Calculated properties

We ran r²SCAN + Kubo-Greenwood on PBEsol geometries on structurally amorphous Co65Al35 (melt-quenched, begun with parallel moments, atoms at rest) (remark: the same calculation in PBEsol missed its lab check on glasses; one sample is partly crystalline; this functional tends to overestimate metals' moments; a learned potential made the glass) and found that its residual resistivity of one spin channel alone (spin parallel to the starting moments) is 120 μΩ cm and its residual resistivity of one spin channel alone (spin antiparallel to the starting moments) is 480 μΩ cm. When osmium atoms randomly occupying aluminum lattice sites in Al3Os2 in I4/mmm, no. 139 (6.0 per 100 lattice sites, or 10% of the Al sites, begun with parallel moments, atoms at rest, averaged over directions) is calculated with LDA + Kubo-Greenwood on PBEsol geometries (remark: not checked against measurements; over 15% unsure, as the sampled cells differ), the spin-resolved residual resistivity for spin aligned with the starting magnetization is 410 μΩ·cm and the single-spin-channel residual resistivity ρ0 (spin antiparallel to the initial magnetisation) is 410 μΩ·cm. We ran PBEsol + Kubo-Greenwood on randomly placed P atoms on Co sites in Co in P63/mmc (12.0 per 100 lattice sites, begun with parallel moments, atoms at rest, averaged over directions) (remark: not checked against measurements) and found that its spin-resolved residual resistivity for spin aligned with the starting magnetization is 110 μΩ·cm and its single-spin-channel residual resistivity ρ0 (spin antiparallel to the initial magnetisation) is 220 μΩ·cm. We ran PBEsol + Kubo-Greenwood on random substitution of aluminum by vanadium in Al3V in I4/mmm, no. 139 (D022 structure, 6.2 per 100 lattice sites, or 8% of the Al sites, begun with parallel moments, atoms at rest, averaged over directions) (remark: not checked against measurements; unreliable and perhaps mostly an artifact, as the method gives even the perfect crystal a sizable resistivity; the host has few or slow carriers, so it may be off severalfold) and found that its spin-resolved residual resistivity for spin aligned with the starting magnetization is 690 μΩ·cm and its single-spin-channel residual resistivity ρ0 (spin antiparallel to the initial magnetisation) is 700 μΩ·cm.